Compound  Space group  Case  Method  Electron effective mass m* [m_e]
lead cadmium zinc selenide PbCd2ZnSe4  P1, #1  58% unlike-species pairs, P1 ordering  LDA  0.31